{"compound": "quartz (SiO2)", "space_group": "#154", "system": "pair made of an oxygen monovacancy and an oxygen monovacancy, spin state with total moment 1 μB for defect charge +3 and 0 μB for defect charge +2, metastable form of the defect at charge +2", "method": "DD-r²SCAN", "remark": "one charge is never the lowest (negative U); an unsure charge correction; one vibration describes it poorly; such values missed their lab check", "Huang–Rhys factor in charge state +3, starting from the geometry of charge state +2": 32, "ħω_eff, charge state q = +3, along the +3/+2 configuration coordinate [meV]": 57, "Huang–Rhys factor in charge state +2, starting from the geometry of charge state +3": 95, "ħω_eff, charge state q = +2, along the +3/+2 configuration coordinate [meV]": 27, "emission bandwidth at 0 K for electron capture by a center of charge +3 [eV]": 0.53, "emission linewidth at 0 K for hole capture by the +2 charge state [eV]": 0.55}